r2SCAN+rVV10 predicts that the reaction Si-O + CH3OH → Si-OCH3 + H-O of one molecule with one Si-O bond in phosphorus-doped oxide (PSG) with 1 P per 8 Si (Si32P4O74 cell) (at a typical Si–O–Si linkage of 162°, breaking bond 1.61 Å, target Si bonded to 4 O, leaving O to 2 Si) (remark: not checked against measurements; the glass is a bond-switching model) has an energy of the molecule beside the bond before it reacts (relative to the free gas and the empty glass) of -0.53 eV.